{"formula": "free-standing (001) slab of polar orthorhombic (Pca21) HfO2 with 6 cation layers", "case": "polar axis c, 1×2 cell, with 2 × (OH⁻ added on the positive face and H⁺ added on the negative face), doped with 1 Al for Hf and 1 interstitial H per 52 Å² cell, dopants in the outermost cation layer at the polarization's negative face", "xc": "one-shot HSE06 on r2SCAN+rVV10 orbitals and geometries", "remark": "not checked against measurements", "solution energy (taking up corundum and H2O and giving off monoclinic HfO2) [eV per Al]": -0.907}
{"formula": "CHC(O)NC* → CNCO* + CH* on Ru(10-15)", "xc": "RPBE//rev-vdW-DF2", "activation barrier from the adsorbed reactant [eV]": 0.66}